Calculated properties

Calculations on Rb₃CsCl₃I [Pm-3m] with GGA-PBE yield a theoretical electronic band gap of 4.38 eV.

Calculations on WMo₃Se₈ [Pmm2] with HSE yield a theoretical electronic band gap of 1.40 eV.